formula  symmetry  case  theory  net spin moment [μB/atom]
Al6Ga2Fe(10-10)  #189  6.1 Å film  LDA  0.08
TlSmSe2  #166  -  PBEsol  1.27